Calculated properties

copper monoxide, (101)-cut slab, t ≈ 8 Å, outermost O atoms replaced with S by PBE+D4 -> theoretical energy gap 0.00 eV